cubic Zr3MgN [Pm-3m, cubic] | MACE-MPA-0 (machine-learned potential) | polycrystalline shear modulus in the Voigt-Reuss-Hill approximation 63.97 GPa | Young's modulus E in the Hill approximation 163.6 GPa | c11 205.4 GPa | c12 81.91 GPa | c44 65.50 GPa | Poisson's ratio (Hill) 0.279
tetragonal Cd4SnSe5 [I-4, tetragonal] | PET-OMAD-S (machine-learned potential) | polycrystalline shear modulus in the Voigt-Reuss-Hill approximation 5.05 GPa | Young's modulus E in the Hill approximation 14.65 GPa | c11 53.10 GPa | c12 43.95 GPa | c13 44.92 GPa | c33 58.20 GPa
tetragonal AlZrHf2 [P4/mmm, tetragonal] | MACE-MPA-0 (machine-learned potential) | polycrystalline shear modulus in the Voigt-Reuss-Hill approximation 54.03 GPa | Young's modulus E in the Hill approximation 141.8 GPa | c11 164.2 GPa | c12 106.8 GPa | c13 108.5 GPa | c33 159.6 GPa
tetragonal ZnAuBa4 [P4/mmm, tetragonal] | PET-OMat-S (machine-learned potential) | polycrystalline shear modulus in the Voigt-Reuss-Hill approximation 8.98 GPa | Young's modulus E in the Hill approximation 22.63 GPa | c11 33.98 GPa | c12 8.70 GPa | c13 7.90 GPa | c33 25.91 GPa
monoclinic Sn2CdBaSe4 [C2/m, monoclinic] | PET-OMat-S (machine-learned potential) | polycrystalline shear modulus in the Voigt-Reuss-Hill approximation 12.23 GPa | Young's modulus E in the Hill approximation 31.29 GPa | Poisson's ratio (Hill) 0.279 | polycrystalline longitudinal elastic wave velocity vl 2.688 km/s | polycrystalline transverse sound velocity 1.487 km/s | θD from elastic constants 158.5 K
orthorhombic GaRu4Sr2GeAs2 [Amm2, orthorhombic] | PET-OMat-S (machine-learned potential) | polycrystalline shear modulus in the Voigt-Reuss-Hill approximation 51.07 GPa | Young's modulus E in the Hill approximation 124.1 GPa | largest normal-mode wavenumber at the simulation cell's Brillouin-zone center 271.1 cm⁻¹ | energy relative to the composition-weighted average of SrRu2GeAs and SrRu2GaAs in their I4mm forms -6.110 meV per atom | Poisson's ratio (Hill) 0.215 | polycrystalline longitudinal elastic wave velocity vl 4.386 km/s
trigonal Be2LiNaAs2 [P-3m1, trigonal] | PET-OMat-S (machine-learned potential) | polycrystalline shear modulus in the Voigt-Reuss-Hill approximation 34.00 GPa | Young's modulus E in the Hill approximation 81.59 GPa | c11 162.1 GPa | c12 37.32 GPa | c13 10.64 GPa | c33 46.88 GPa
orthorhombic SnSi5 [Imm2, orthorhombic] | PET-OMAD-S (machine-learned potential) | polycrystalline shear modulus in the Voigt-Reuss-Hill approximation 39.94 GPa | Young's modulus E in the Hill approximation 102.0 GPa | Poisson's ratio (Hill) 0.276 | empirically estimated Vickers hardness 6.031 GPa | polycrystalline longitudinal elastic wave velocity vl 6.300 km/s | polycrystalline transverse sound velocity 3.502 km/s
rhombohedral Ta2MgC [R-3m, rhombohedral] | PET-OMAD-S (machine-learned potential) | polycrystalline shear modulus in the Voigt-Reuss-Hill approximation 78.74 GPa | Young's modulus E in the Hill approximation 197.6 GPa | c11 282.8 GPa | c12 62.63 GPa | c13 74.83 GPa | c33 223.9 GPa
hexagonal Sr3Ba3As4P2 [P-62m, hexagonal] | DFT-PBEsol | polycrystalline shear modulus in the Voigt-Reuss-Hill approximation 21.44 GPa | Young's modulus E in the Hill approximation 54.94 GPa | c11 66.16 GPa | c12 30.04 GPa | c13 29.37 GPa
Ta3AgAu2 [C2/m] | PET-OMat-S (machine-learned potential) | polycrystalline shear modulus in the Voigt-Reuss-Hill approximation 66.68 GPa | Young's modulus E in the Hill approximation 178.3 GPa | largest normal-mode wavenumber at the simulation cell's Brillouin-zone center 160.8 cm⁻¹ | energy relative to the composition-weighted average of TaAu and TaAg in their P4/mmm forms -11.39 meV per atom | Poisson's ratio (Hill) 0.337 | polycrystalline longitudinal elastic wave velocity vl 4.062 km/s
tetragonal ZnCuSr2O4 [P4/mmm, tetragonal] | SevenNet-l3i5 (machine-learned potential) | polycrystalline shear modulus in the Voigt-Reuss-Hill approximation 30.35 GPa | Young's modulus E in the Hill approximation 79.08 GPa | c11 142.5 GPa | c12 39.41 GPa | c13 25.22 GPa | c33 138.4 GPa
orthorhombic PbGeSiN4 [Imma, orthorhombic] | DFT-PBEsol | polycrystalline shear modulus in the Voigt-Reuss-Hill approximation 128.1 GPa | Young's modulus E in the Hill approximation 318.0 GPa | Poisson's ratio (Hill) 0.242 | polycrystalline longitudinal elastic wave velocity vl 6.940 km/s | polycrystalline transverse sound velocity 4.051 km/s
CaNbOsGa [F-43m] | PET-MAD-S 1.6+D3(BJ) (machine-learned potential) | polycrystalline shear modulus in the Voigt-Reuss-Hill approximation 47.82 GPa | Young's modulus E in the Hill approximation 130.6 GPa | c11 215.1 GPa | c12 134.8 GPa | c44 53.72 GPa | Poisson's ratio (Hill) 0.365
In3Ga2As5 [Imm2] | DFT-PBEsol | polycrystalline shear modulus in the Voigt-Reuss-Hill approximation 31.59 GPa | Young's modulus E in the Hill approximation 80.64 GPa | largest normal-mode wavenumber at the simulation cell's Brillouin-zone center 249.0 cm⁻¹ | Poisson's ratio (Hill) 0.276 | empirically estimated Vickers hardness 4.770 GPa | polycrystalline longitudinal elastic wave velocity vl 4.307 km/s
rhombohedral Sn2LiNaCl6 [R3, rhombohedral] | PET-MAD-S 1.6 (machine-learned potential) | polycrystalline shear modulus in the Voigt-Reuss-Hill approximation 4.85 GPa | Young's modulus E in the Hill approximation 12.35 GPa | c11 20.33 GPa | c12 10.94 GPa | c13 3.50 GPa | c33 11.49 GPa
Al3InP3Sb [Pmm2] | PET-OMat-S (machine-learned potential) | polycrystalline shear modulus in the Voigt-Reuss-Hill approximation 36.68 GPa | Young's modulus E in the Hill approximation 92.83 GPa | largest normal-mode wavenumber at the simulation cell's Brillouin-zone center 426.5 cm⁻¹ | energy relative to the composition-weighted average of In4P3Sb and Al4P3Sb in their Pmm2 forms 6.431 meV per atom | Poisson's ratio (Hill) 0.265 | empirically estimated Vickers hardness 5.539 GPa
rhombohedral Zn2Hg2CdSe5 [R3m, rhombohedral] | PET-OMAD-S (machine-learned potential) | polycrystalline shear modulus in the Voigt-Reuss-Hill approximation 17.80 GPa | Young's modulus E in the Hill approximation 48.11 GPa | c11 79.51 GPa | c12 39.54 GPa | c13 38.72 GPa | c33 95.50 GPa
YCuRh2C [P4/mmm] | PET-OMat-S (machine-learned potential) | polycrystalline shear modulus in the Voigt-Reuss-Hill approximation 29.17 GPa | Young's modulus E in the Hill approximation 82.66 GPa | c11 258.6 GPa | c12 151.5 GPa | c13 124.5 GPa | c33 198.5 GPa
Hf4CuZnN2 [P-6m2] | PET-MAD-S 1.6 (machine-learned potential) | polycrystalline shear modulus in the Voigt-Reuss-Hill approximation 77.26 GPa | Young's modulus E in the Hill approximation 196.0 GPa | c11 271.5 GPa | c12 75.55 GPa | c13 92.51 GPa | c33 208.8 GPa
trigonal SnAgAuPd2 [P3m1, trigonal] | MACE-MPA-0 (machine-learned potential) | polycrystalline shear modulus in the Voigt-Reuss-Hill approximation 22.63 GPa | Young's modulus E in the Hill approximation 62.56 GPa | c11 123.4 GPa | c12 84.80 GPa | c13 56.68 GPa | c33 155.6 GPa
cubic ZnNiMg2 [Fm-3m, cubic] | PET-OMat-S (machine-learned potential) | polycrystalline shear modulus in the Voigt-Reuss-Hill approximation 33.08 GPa | Young's modulus E in the Hill approximation 85.83 GPa | c11 87.20 GPa | c12 62.30 GPa | c44 62.08 GPa | Poisson's ratio (Hill) 0.297
ScBiO4 [P2/c] | DFT-PBEsol | polycrystalline shear modulus in the Voigt-Reuss-Hill approximation 63.50 GPa | Young's modulus E in the Hill approximation 165.8 GPa | largest normal-mode wavenumber at the simulation cell's Brillouin-zone center 649.6 cm⁻¹ | Poisson's ratio (Hill) 0.305 | polycrystalline longitudinal elastic wave velocity vl 5.688 km/s | polycrystalline transverse sound velocity 3.013 km/s
tetragonal Al3CoRe2 [P4/mmm, tetragonal] | MACE-MPA-0 (machine-learned potential) | polycrystalline shear modulus in the Voigt-Reuss-Hill approximation 55.79 GPa | Young's modulus E in the Hill approximation 154.4 GPa | c11 234.8 GPa | c12 216.4 GPa | c13 197.8 GPa | c33 303.8 GPa